{"compound": "Zn(C2H5)2(a) → Zn(C2H5)(a) + C2H5(a) on the tungsten (110) surface", "method": "RPBE//rev-vdW-DF2", "remark": "it probably has a faster way to split; the top lies below the separated reactants or products", "activation barrier from the adsorbed reactant [eV]": -0.01, "energy of the transition state relative to the gas-phase reactant [eV]": -0.58}
{"compound": "non-crystalline In–Ga–Zn oxide with [In]:[Ga]:[Zn] = 3:1:1", "system": "O atom (neighbours In at 2.12 Å (which has 5 O), In at 2.21 Å (4 O), In at 2.23 Å (6 O), In at 2.24 Å (6 O); 2.43 Å from the defect) at an O vacancy with one H 3.0 Å away (charge 0; as H on metal; the missing O was bonded to 2 In, 1 Ga and 1 Zn; the metals nearest to the vacant site are In at 2.0 Å, In at 2.1 Å, In at 2.5 Å, Zn at 2.6 Å and Ga at 3.2 Å)", "method": "r²SCAN", "remark": "a learned potential made the glass; this form is never the stable one in HSE06", "net s spin on the atom (in its PAW sphere) [electrons]": 0.007, "net p spin on the atom (in its PAW sphere) [electrons]": 0.068}
{"compound": "a single Mg adatom at a close-packed step of Au(100)", "method": "transition-state theory on RPBE with r2SCAN+rVV10's prefactor", "remark": "the same calculation in r2SCAN+rVV10 missed its lab check on barriers", "rate per path of hopping along the step's foot (25 °C) [s⁻¹]": 1.4e+06, "rate per path of hopping along the step's foot (100 °C) [s⁻¹]": 2.9e+07, "rate per path of hopping along the step's foot (250 °C) [s⁻¹]": 9.5e+08, "rate per path of hopping along the step's foot (400 °C) [s⁻¹]": 6.6e+09}
{"compound": "diffusion of the pair of substitutional Co and a vacancy on Si sites along the (131) twin boundary in C54 TiSi2", "system": "with a the shortest axis and c the longest", "method": "GGA-PBEsol", "remark": "not checked against measurements", "segregation energy from the same defect in bulk TiSi2 (negative if bound) [eV]": -2.21}
{"compound": "non-crystalline In–Ga–Zn oxide with [In]:[Ga]:[Zn] = 3:2:1", "system": "Zn atom (bonded to 4 O and 1 H; to 4 O without the defect; 1.82 Å from the defect) at interstitial H (charge -1; as H on metal; nearest metals Ga at 1.6 Å, Zn at 1.8 Å, Ga at 2.9 Å, Ga at 3.2 Å and In at 3.4 Å)", "method": "LAK on r2SCAN geometries", "remark": "such values missed their lab check; a learned potential made the glass; usually not the lowest form at this charge", "quadrupole coupling C_Q of ⁶⁷Zn [MHz]": 7.6}
{"compound": "parallel bilayer of H-WTe2 on GaS sliding from AbbA BcB to AbbA CaC stacking", "system": "stacking sequence read from the bottom up, capital letters denote anions, lattice-matched by strain", "method": "rev-vdW-DF2", "remark": "not checked against measurements; sensitive to the choice of valence shells", "interlayer binding energy (in AbbA CaC stacking) [meV/Å²]": 19.15, "sliding barrier (out of AbbA CaC stacking) [meV per unit cell]": 23.31, "sliding barrier per area (out of AbbA CaC stacking) [meV/Å²]": 2.118, "sliding barrier (out of AbbA BcB stacking) [meV per unit cell]": 8.52, "peak interlayer shear stress (out of AbbA CaC stacking) [MPa]": 468}
{"compound": "bond-breaking step CH3CH2OH* → CH3CH2O* + hydrogen adatom on molybdenum (110) with a preadsorbed (CH3)3CN density of 2.9 nm⁻²", "system": "in-plane cell area 1.75 nm²", "method": "RPBE//rev-vdW-DF2", "remark": "the clean surface's cell may differ in width", "energy of the transition state less that on the clean surface, both relative to the gas [eV]": 0.98}
{"compound": "free-standing ZrO2 slab (parent phase: polar orthorhombic Pca21, orientation: (100), cation layers: 6)", "system": "polar axis: c, supercell: 1×2 (51 Å²), surfaces: bare, defects per supercell: 1 Mg_Zr + 1 V_O, dopant position: second cation layer", "method": "one-shot HSE06 on r2SCAN+rVV10 orbitals and geometries", "remark": "not checked against measurements", "solution energy (taking up rock-salt MgO and giving off monoclinic ZrO2) [eV per Mg]": 0.663}